Computed values

the reactant complex of the gas-phase insertion WH2Cp2 + SiH2 → WH(SiH3)Cp2 (multiplicity = 1) was studied in r²SCAN-D4//ωB97X-D3(BJ) (remark: not checked against measurements), where its ΔH(298 K) relative to separated reactants equals -113.9 kJ/mol.

The reaction Al* + 3 Hacac(g) → Al vacancy holding 3 H + Al(acac)3(g) at a top Al atom (originally bonded to 3 O) on bare α-Al2O3(0001) (1.37 nm² cell) was studied in RPBE//r²SCAN+rVV10 (remark: r2SCAN+rVV10 missed its lab check on which materials etch), where its ΔE_rxn per atom removed (overall reaction) equals -2.06 eV.

An F atom (in C5HF6O2; bonded to C; one of 6 alike) of reacted hexafluoroacetylacetone (enol) (split into C5HF6O2 (on In and Zn) and H (on O)) on bare amorphous InGaZnO4 (coverage 0.86 per nm²) was studied in r²SCAN ΔSCF on r²SCAN+rVV10 geometries (remark: not checked against measurements; one small patch, and a learned potential made the glass; other products may be lower), where its shift in fluorine 1s binding energy from that of fluorine bonded to carbon in Hhfac vapor at 1.35 Å from the neighboring heavy atom equals -0.66 eV, its initial-state part of the F 1s shift (relative to F bonded to C in gaseous Hhfac, 1.35 Å from its heavy neighbour) equals 0.43 eV and its final-state (screening) part of the F 1s shift (relative to F bonded to C in gaseous Hhfac, 1.35 Å from its heavy neighbour) equals -1.09 eV.

Within HSE06 (relaxed in HSE06), nitrogen incorporated in place of oxygen in an amorphous oxide of In, Ga and Zn in the atomic ratio 1:1:2 (O site originally coordinated by two Zn at 1.97 and 2.07 Å and two In at 2.13 and 2.29 Å) (remark: a learned potential made the glass; not checked against measurements, and a related check on crystals missed; the RPA puts such levels lower in energy; one site in one model) is found to have an E_CBM - E(+/−) of 1.09 eV.